DFT results

tetragonal BaTiO3 (P4mm), As on O's site, on the 1b site with 2 Ti neighbours at a mean 2.05 Å by HSE (remark: the perfect host is probably unstable at 0 K) → r_min(As–O), charge state q = +7 1.76 Å, distance of the As atom from the lattice site, charge +7 1.67 Å